First-principles data

## Fe4AlSi3 (R3, #146), (01-12) surface
r2SCAN results
surface energy per unit area: 2.10 J/m²

## tetragonal perovskite lead titanium oxide, (210) surface
r2SCAN results
surface energy per unit area: 0.87 J/m²

## Zr5Hg4C4 (P-3m1, #164), (0001) surface
r2SCAN results
surface energy per unit area: 0.43 J/m²

## MgTiV4O9 (P-3, #147), (01-11) surface
r2SCAN results
surface energy per unit area: 1.45 J/m²

## Pb2HfO6 (Pbcn, #60), (311) surface
r2SCAN results
surface energy per unit area: 1.14 J/m²

## Hf2Sb (Pnnm, #58), (210) surface
r2SCAN results
surface energy per unit area: 1.63 J/m²

## cupric metaphosphate (P2/c, #13), (100) surface
r2SCAN+U+rVV10 results
surface energy per unit area: 0.22 J/m²

## LaCo2Al2 (P4/nmm, #129), (001) surface
r2SCAN results
surface energy per unit area: 0.43 J/m²

## Cd21PtSe22 (P-1), (110) surface
r2SCAN results
remark: perhaps lowered by a distortion
surface energy per unit area: 0.43 J/m²

## Ti4Os5Ge (P21/m, #11), (10-2) surface
r2SCAN results
surface energy per unit area: 3.10 J/m²

## silicon(IV) selenide (I-42d, #122), (100) surface
r2SCAN+rVV10 results
surface energy per unit area: 0.81 J/m²

## Y2C (R-3m), (0001) surface
PBEsol results
surface energy per unit area: 0.82 J/m²

## GaTeBr (P3m1, #156), (0001) surface
r2SCAN+D4 results
surface energy per unit area: 0.14 J/m²

## Na2ZrGe2O7 (P-1), (012) surface
r2SCAN+rVV10 results
surface energy per unit area: 1.07 J/m²

## Ni13Pd2 (P-1, #2), (21-3) surface
r2SCAN results
surface energy per unit area: 1.95 J/m²

## Ti7V2Sn2C6N2 (P-3m1, #164), (0001) surface
r2SCAN results
surface energy per unit area: 0.22 J/m²

## CuMnS2 (R3m, #160), (10-11) surface
r2SCAN results
surface energy per unit area: 0.47 J/m²

## Sc2Mg7 (R3m, #160), (02-21) surface
r2SCAN results
surface energy per unit area: 0.93 J/m²

## TiTaC2 (I41/amd, #141), (001) surface
r2SCAN results
surface energy per unit area: 1.73 J/m²

## ZnWN2 (P63/mmc, #194), (0001) surface
r2SCAN results
remark: may be polar
surface energy per unit area: 2.11 J/m²

## Zn13Ga2O16 (I4/mmm), (100) surface
r2SCAN results
surface energy per unit area: 0.83 J/m²

## Ni3GaSi5 (Imm2, #44), (051) surface, spin-restricted
r2SCAN results
surface energy per unit area: 1.38 J/m²

## Zr6ON2 (Pnnm), (013) surface
r2SCAN results
surface energy per unit area: 2.45 J/m²

## WRu3 (P63/mmc, #194), (10-10) surface
r2SCAN results
surface energy per unit area: 2.73 J/m²

## Ta5GaSi3 (Pnma, #62), (101) surface
r2SCAN results
surface energy per unit area: 2.04 J/m²

## Sc2Hf3N6 (C2/m, #12), (131) surface
r2SCAN results
surface energy per unit area: 1.34 J/m²

## LiCuP2N4 (I-4, #82), (112) surface
r2SCAN results
remark: may be polar
surface energy per unit area: 2.13 J/m²

## Ca7Ag24BeF48 (Cm, #8), (110) surface
r2SCAN results
remark: perhaps lowered by a distortion
surface energy per unit area: 0.35 J/m²

## GdSn3 (Pm-3m, #221), (331) surface
r2SCAN results
surface energy per unit area: 0.57 J/m²

## SrSi4O9 (P321, #150), (20-21) surface
r2SCAN results
surface energy per unit area: 1.33 J/m²

## Cd4Se3S (Pmn21, #31), (230) surface
r2SCAN+rVV10 results
surface energy per unit area: 0.46 J/m²

## SmTiGe (P4/nmm, #129), (001) surface
r2SCAN results
surface energy per unit area: 0.66 J/m²